A Zn atom (bonded to 4 O and 1 H; to 4 O without the defect; 1.71 Å from the defect) at interstitial H (charge -1; as H on metal; nearest metals Zn at 1.7 Å, Zn at 1.7 Å, Zn at 2.4 Å, Zn at 2.5 Å and Zn at 3.0 Å) in amorphous InGaZnO4 quenched at 270 K/ps was studied in HSE06 on r2SCAN geometries (remark: such values missed their lab check; a learned potential made the glass; usually not the lowest form at this charge; the sign means little, as η is near 1), where its nuclear quadrupole coupling constant C_Q of ⁶⁷Zn equals -21.7 MHz.